r²SCAN run on Y₅Ge₁.₅Sn₁.₅ (P6₃/mcm), randomly substituted solid solution finished: formation energy from the elements = -0.88 eV per atom
r²SCAN+U run on Ni₂FeO₂(BO₃) ludwigite(001) surface, terminated by half a layer of Ni₃O₄, with NiFe₂O₆B₂ beneath finished: surface formation energy = 1.22 J m⁻²